First-principles data

[r2SCAN meta-GGA] LaZrIr₂Al [I4̄m2, no. 119]: density of states at the Fermi energy including spin-orbit interaction = 0.74 per eV per atom, cohesive energy including spin-orbit coupling = 6.08 eV per atom
[r2SCAN+rVV10] C10H6OS2 [P212121]: 2p-projected electron count per C site in the occupied bands = 2.7, DOS-weighted average of E − E_VBM over occupied C 2p states = -5.27 eV, 1s-projected electron count per H site in the occupied bands = 0.7, DOS-weighted average of E − E_VBM over occupied H 1s states = -6.92 eV, 2p-projected electron count per O site in the occupied bands = 4.1, DOS-weighted average of E − E_VBM over occupied O 2p states = -6.31 eV